{"formula": "MgHgZnTe3", "sg": "No. 44", "case": "(1 0 0) slab, d_slab = 8.9 Å", "xc": "HSE06@PBE", "calculated electronic band gap [eV]": 2.08}